Simulation summary

SrAu2Sn [Pnma]
functional: r²SCAN
Sr-4d N(E_F) per eV per Sr atom: 0.32
Au-5d N(E_F) per eV per Au atom: 0.060
Sn-5s N(E_F) per eV per Sn atom: 0.052
Sn-5p N(E_F) per eV per Sn atom: 0.47

monoclinic BaSrCN₂Br₂ [Cm, monoclinic]
functional: r2SCAN + spin-orbit coupling
hole-band spin splitting: 0.00 meV
conduction band spin-splitting energy: 0.00 meV

tetragonal GdTlSe₄ [P4/nbm, tetragonal]
functional: r2SCAN+rVV10
ab-plane hole mass: 0.34 m_0

monoclinic BiZr₂ [C2/m, monoclinic]
functional: r²SCAN
Drude plasma energy ħΩ_p: 2.49 eV
root mean square (RMS) electron velocity on the Fermi surface: 3.58 ×10⁵ m/s
bulk resistivity × electron mean free path: 31.3 ×10⁻¹⁶ Ω m²
ω_p,min: 2.08 eV
ħω_p (max): 2.72 eV
electrical resistivity times electron mean free path (ρ·λ) for transport along the best axis: 26.7 ×10⁻¹⁶ Ω m²

trigonal Ce₂Cs₂TeS₃ [P3m1, trigonal]
functional: r2SCAN+rVV10
DOS-weighted average of E − E_VBM over occupied Te 5s states: -10.67 eV
number of 5p electrons per tellurium atom in filled states: 4.7
DOS-weighted average of E − E_VBM over occupied Te 5p states: -2.11 eV
number of 3p electrons per sulfur atom in filled states: 4.9
DOS-weighted average of E − E_VBM over occupied S 3p states: -3.06 eV

CsScIn2I6 [R3]
functional: r2SCAN+rVV10
energy above hull (E_hull): 89 meV/atom
cohesive energy of the solid: 2.98 eV atom⁻¹
density ρ: 4.28 g cm⁻³
SOC-corrected formation energy: -1.058 eV atom⁻¹

tetragonal NiCoLaAs₂ [P4/nmm, tetragonal]
functional: r²SCAN
remark: metallic, and in good metals electrons carry most of the heat
electronic heat conductivity λ_e at room temperature by the Wiedemann–Franz–Lorenz law: 20 W m-1 K-1
B/G ratio: 2.02
longitudinal wave velocity: 5.18 km/s
v_t: 2.83 km/s
Debye-averaged speed of sound: 3.16 km/s
Θ_D: 367 K
theoretical minimum κ_L: 0.92 W m-1 K-1

ScCrPt6 [P4/mmm]
functional: r²SCAN
mean atoms-in-molecules (AIM) basin volume for Sc: 9.0 Å3
mean atoms-in-molecules (AIM) basin volume for Cr: 9.6 Å3
mean atoms-in-molecules (AIM) basin volume for Pt: 17.3 Å3